Computed values

C-doped Σ5 (310)[001] symmetric tilt grain boundary of bcc Nb, minimum-energy interstitial configuration, one solute per 0.86 nm² by DFT-r2SCAN (remark: this method missed its lab check; the two sides sheared, so it depends on the coverage) => segregation energy from an interstitial site in bulk Nb (negative if bound) -1.08 eV